Calculated properties

Compound  Symmetry  System  Theory  First-shell Xe bond distance (max.) [angstrom]  Perpendicular strain ε⊥ along the (100) normal [%]
XeC2O4F2  C2/m  -4.5% biaxial strain in the (100) plane  rVV10  2.056  5.544